When an ultrathin sheet of ordered Hf0.4Zr0.2Ti0.4S2 (-1% uniaxial strain in its plane, at right angles to a shortest lattice vector) is calculated with DFT (PBEsol), the calculated lowest direct bandgap is 0.837 eV.

When Na4SnO4 (P-1) (+2% uniaxial strain along [001], other dimensions held) is calculated with PBE0@PBE, the calculated lowest direct bandgap is 4.336 eV.

We ran PBE0@PBE on matlockite-type SrFCl (P4/nmm) (+3% uniaxial strain along [100]) and found that its calculated lowest direct bandgap is 8.124 eV.

When ordered ZnSn0.5Si0.5O3 (#146) (+2.4% biaxial strain in the (0001) plane, other dimensions held) is calculated with HSE06@PBE, the calculated lowest direct bandgap is 3.878 eV.